First-principles data

When zirconia (space group #61) is calculated with GGA-PBEsol, the relative energy E_rel (reference: P3121 structure) is -311.8 meV/atom.